Simulation summary

According to r²SCAN, an O atom (bonded to 4 In; 2.66 Å from the defect) at an O vacancy (charge +2; the missing O was bonded to 3 In; nearest metals In at 2.2 Å, In at 2.3 Å, In at 2.3 Å, In at 3.6 Å and In at 3.6 Å) in amorphous InGaO_x (In/Ga = 3/1) (remark: not checked against measurements; a learned potential made the glass; without the cell's charged background, about 0.2 eV higher per unit of positive charge; with the core hole its sign may differ) has an initial-state O 1s core-level binding energy shift relative to the O average in the defect-free film of 0.95 eV and an initial-state ΔBE(O 1s) vs. the same atom without the defect of 0.73 eV.

According to r²SCAN, an O atom (bonded to 2 Ga and 2 Zn; 3.98 Å from the defect) at an O vacancy holding two H (charge +2; as one H on metal and a hydroxyl; the missing O was bonded to 1 In, 1 Ga and 2 Zn; nearest metals Ga at 1.7 Å, Zn at 2.1 Å, Zn at 2.3 Å, In at 2.8 Å and Ga at 3.5 Å) in amorphous indium gallium zinc oxide with an atomic ratio of In:Ga:Zn = 1:3:2 (remark: not checked against measurements; a learned potential made the glass; without the cell's charged background, about 0.2 eV higher per unit of positive charge; with the core hole its sign may differ) has an initial-state O 1s core-level binding energy shift relative to the O average in the defect-free film of 0.20 eV and an initial-state ΔBE(O 1s) vs. the same atom without the defect of 0.28 eV.

According to r²SCAN, an O atom (neighbours Zn at 1.89 Å (which has 5 O), Zn at 2.06 Å (5 O), In at 2.14 Å (5 O), In at 2.47 Å (5 O); 2.85 Å from the defect) at interstitial H (charge -1; as H on metal; nearest metals In at 1.8 Å, In at 1.9 Å, Ga at 2.8 Å, In at 3.4 Å and Ga at 3.5 Å) in amorphous indium gallium zinc oxide with an atomic ratio of In:Ga:Zn = 2:1:1 (remark: not checked against measurements; a learned potential made the glass; usually not the lowest form at this charge; without the cell's charged background, about 0.2 eV higher per unit of positive charge; with the core hole its sign may differ) has an initial-state O 1s core-level binding energy shift relative to the O average in the defect-free film of -0.69 eV and an initial-state ΔBE(O 1s) vs. the same atom without the defect of -0.47 eV.

At the r²SCAN level, an O atom (bonded to 3 Ga; 3.03 Å from the defect) at an O vacancy (charge 0; the missing O was bonded to 2 In and 2 Ga; nearest metals Ga at 1.8 Å, In at 1.8 Å, Ga at 2.2 Å, In at 2.8 Å and Ga at 3.5 Å) in amorphous InGaO_x (In/Ga = 1/2) (remark: not checked against measurements; a learned potential made the glass; includes a lasting rearrangement of the glass; with the core hole its sign may differ) shows an initial-state O 1s core-level binding energy shift relative to the O average in the defect-free film of -0.44 eV and an initial-state ΔBE(O 1s) vs. the same atom without the defect of 0.18 eV.

According to r²SCAN, an O atom (bonded to 1 In and 3 Zn; to 1 In, 1 Ga and 2 Zn without the defect; 2.70 Å from the defect) at an O vacancy holding one H (charge +1; as H on metal; the missing O was bonded to 1 In, 1 Ga and 2 Zn; nearest metals Zn at 1.9 Å, Ga at 1.9 Å, In at 2.2 Å, Zn at 2.4 Å and In at 3.4 Å) in amorphous indium gallium zinc oxide with an atomic ratio of In:Ga:Zn = 1:1:2 (remark: not checked against measurements; a learned potential made the glass; without the cell's charged background, about 0.2 eV higher per unit of positive charge; with the core hole its sign may differ) has an initial-state O 1s core-level binding energy shift relative to the O average in the defect-free film of 0.00 eV and an initial-state ΔBE(O 1s) vs. the same atom without the defect of 0.18 eV.

According to r²SCAN, an O atom (bonded to 3 In and 1 Zn; 3.24 Å from the defect) at an O vacancy holding one H (charge +1; as H on metal; the missing O was bonded to 3 In and 1 Zn; nearest metals Zn at 1.8 Å, In at 2.2 Å, In at 2.3 Å, In at 2.5 Å and In at 3.6 Å) in amorphous indium gallium zinc oxide with an atomic ratio of In:Ga:Zn = 5:1:3 (remark: not checked against measurements; a learned potential made the glass; without the cell's charged background, about 0.2 eV higher per unit of positive charge; with the core hole its sign may differ) has an initial-state O 1s core-level binding energy shift relative to the O average in the defect-free film of 0.03 eV and an initial-state ΔBE(O 1s) vs. the same atom without the defect of 0.06 eV.

According to r²SCAN, an O atom (bonded to 1 In and 3 Zn; 3.44 Å from the defect) at an O vacancy holding two H (charge +2; as one H on metal and a hydroxyl; the missing O was bonded to 2 In and 2 Zn; nearest metals Zn at 1.9 Å, In at 2.0 Å, In at 2.3 Å, Zn at 3.0 Å and Zn at 3.5 Å) in amorphous In-Zn oxide (In:Zn = 1:2) (remark: not checked against measurements; a learned potential made the glass; without the cell's charged background, about 0.2 eV higher per unit of positive charge; with the core hole its sign may differ) has an initial-state O 1s core-level binding energy shift relative to the O average in the defect-free film of -0.14 eV and an initial-state ΔBE(O 1s) vs. the same atom without the defect of 0.02 eV.

At the r²SCAN level, an O atom (bonded to 3 In and 1 Zn; 3.36 Å from the defect) at interstitial H (charge -1; as a hydroxyl; nearest metals In at 2.2 Å, Zn at 2.4 Å, Zn at 2.5 Å, In at 2.5 Å and In at 2.9 Å) in amorphous indium gallium zinc oxide with an atomic ratio of In:Ga:Zn = 5:1:6 (remark: not checked against measurements; a learned potential made the glass; metals trap two of the electrons, and in HSE06 such forms are almost never as stable as charge +1; includes a lasting rearrangement of the glass; without the cell's charged background, about 0.2 eV higher per unit of positive charge; with the core hole its sign may differ) shows an initial-state O 1s core-level binding energy shift relative to the O average in the defect-free film of -0.47 eV and an initial-state ΔBE(O 1s) vs. the same atom without the defect of 0.01 eV.

According to r²SCAN, an O atom (bonded to 4 In; 2.63 Å from the defect) at an O vacancy holding one H (charge +1; as H on metal; the missing O was bonded to 3 In; nearest metals In at 2.1 Å, In at 2.1 Å, In at 2.1 Å, Ga at 3.5 Å and In at 3.8 Å) in amorphous indium gallium zinc oxide with an atomic ratio of In:Ga:Zn = 3:1:1 (remark: not checked against measurements; a learned potential made the glass; without the cell's charged background, about 0.2 eV higher per unit of positive charge; with the core hole its sign may differ) has an initial-state O 1s core-level binding energy shift relative to the O average in the defect-free film of 0.31 eV and an initial-state ΔBE(O 1s) vs. the same atom without the defect of 0.33 eV.

According to r²SCAN, an O atom (bonded to 1 In, 1 Ga and 1 Zn; 2.87 Å from the defect) at interstitial H (charge -1; as H on metal; nearest metals In at 1.7 Å, Ga at 2.5 Å, Ga at 2.6 Å, Zn at 3.2 Å and Ga at 3.3 Å) in amorphous indium gallium zinc oxide with an atomic ratio of In:Ga:Zn = 2:2:1 (remark: not checked against measurements; a learned potential made the glass; usually not the lowest form at this charge; includes a lasting rearrangement of the glass; without the cell's charged background, about 0.2 eV higher per unit of positive charge; with the core hole its sign may differ) has an initial-state O 1s core-level binding energy shift relative to the O average in the defect-free film of -0.49 eV and an initial-state ΔBE(O 1s) vs. the same atom without the defect of -0.01 eV.

According to r²SCAN, an O atom (bonded to 3 In and 1 Zn; 1.89 Å from the defect) at interstitial H (charge +1; as a hydroxyl; nearest metals Zn at 2.4 Å, In at 2.4 Å, In at 2.7 Å, In at 2.8 Å and In at 3.0 Å) in amorphous In-Ga-Zn oxide (In:Ga:Zn = 4:2:3) (remark: not checked against measurements; a learned potential made the glass; without the cell's charged background, about 0.2 eV higher per unit of positive charge; with the core hole its sign may differ) has an initial-state O 1s core-level binding energy shift relative to the O average in the defect-free film of 0.04 eV and an initial-state ΔBE(O 1s) vs. the same atom without the defect of 0.24 eV.

At the r²SCAN level, an O atom (of a hydroxyl; neighbours Zn at 1.98 Å (which has 4 O), Zn at 2.02 Å (4 O), Zn at 2.06 Å (4 O); H at 0.970 Å; 0.97 Å from the defect) at interstitial H (charge -1; as a hydroxyl; nearest metals Zn at 2.5 Å, Zn at 2.5 Å, Zn at 2.6 Å, Zn at 2.6 Å and Zn at 3.1 Å) in amorphous Ga-Zn oxide (Ga:Zn = 1:5) (remark: not checked against measurements; a learned potential made the glass; metals trap two of the electrons, and in HSE06 such forms are almost never as stable as charge +1; includes a lasting rearrangement of the glass; without the cell's charged background, about 0.2 eV higher per unit of positive charge; with the core hole its sign may differ) shows an initial-state O 1s core-level binding energy shift relative to the O average in the defect-free film of 1.22 eV and an initial-state ΔBE(O 1s) vs. the same atom without the defect of 1.43 eV.

At the r²SCAN level, an O atom (bonded to 1 In and 3 Zn; 2.99 Å from the defect) at an O vacancy holding one H (charge -1; as H on metal; the missing O was bonded to 1 In, 1 Ga and 1 Zn; nearest metals Ga at 2.0 Å, In at 2.1 Å, Zn at 2.4 Å, In at 3.2 Å and Zn at 3.5 Å) in amorphous In-Ga-Zn oxide (In:Ga:Zn = 1:1:4) (remark: not checked against measurements; a learned potential made the glass; it may ionize in a larger cell; metals trap two of the electrons, and in HSE06 such forms are almost never as stable as charge +1; without the cell's charged background, about 0.2 eV higher per unit of positive charge; with the core hole its sign may differ) shows an initial-state O 1s core-level binding energy shift relative to the O average in the defect-free film of -0.17 eV and an initial-state ΔBE(O 1s) vs. the same atom without the defect of -0.02 eV.

According to r²SCAN, an O atom (neighbours Ga at 1.93 Å (which has 5 O), In at 2.18 Å (6 O), In at 2.19 Å (7 O), In at 2.36 Å (6 O); 2.48 Å from the defect) at interstitial H (charge -1; as H on metal; nearest metals Ga at 1.7 Å, In at 2.0 Å, Ga at 2.7 Å, In at 3.3 Å and In at 3.3 Å) in amorphous InGaO_x (In/Ga = 1/1) (remark: not checked against measurements; a learned potential made the glass; usually not the lowest form at this charge; without the cell's charged background, about 0.2 eV higher per unit of positive charge; with the core hole its sign may differ) has an initial-state O 1s core-level binding energy shift relative to the O average in the defect-free film of -0.54 eV and an initial-state ΔBE(O 1s) vs. the same atom without the defect of -0.52 eV.

According to r²SCAN, an O atom (bonded to 3 In; 3.24 Å from the defect) at an O vacancy (charge 0; the missing O was bonded to 1 In, 1 Ga and 2 Zn; nearest metals Ga at 1.7 Å, In at 1.8 Å, Zn at 2.5 Å, Zn at 2.6 Å and Ga at 3.4 Å) in melt-quenched amorphous InGaZnO₄ (quench rate 270 K/ps) (remark: not checked against measurements; a learned potential made the glass; with the core hole its sign may differ) has an initial-state O 1s core-level binding energy shift relative to the O average in the defect-free film of -0.75 eV and an initial-state ΔBE(O 1s) vs. the same atom without the defect of -0.13 eV.

At the r²SCAN level, an O atom (bonded to 2 In and 2 Zn; 3.99 Å from the defect) at an O vacancy holding one H (charge +1; as H on metal; the missing O was bonded to 2 In, 1 Ga and 1 Zn; nearest metals In at 2.1 Å, In at 2.3 Å, Ga at 2.3 Å, Zn at 3.0 Å and Zn at 3.4 Å) in amorphous indium gallium zinc oxide with an atomic ratio of In:Ga:Zn = 2:1:3 (remark: not checked against measurements; a learned potential made the glass; without the cell's charged background, about 0.2 eV higher per unit of positive charge; with the core hole its sign may differ) shows an initial-state O 1s core-level binding energy shift relative to the O average in the defect-free film of 0.24 eV and an initial-state ΔBE(O 1s) vs. the same atom without the defect of -0.07 eV.